First-principles data

| Compound | Symmetry | System | Functional | Remark | Electron capture cross-section σ$_n$ at room temperature via direct multiphonon emission, defect charge q = -3 before capture [cm²] |
|---|---|---|---|---|---|
| monoclinic HfO2 | P21/c | Mo on Hf's site, net spin 1 μB at charge -3 and 0 μB at charge -4, in a metastable form at charge -3 | DD-r2SCAN + one-dimensional multiphonon theory with HSE06 coupling | one charge is never the lowest (negative U); the repulsion is overstated; such values missed their lab check badly, and real capture can be far faster | 1.1e-21 |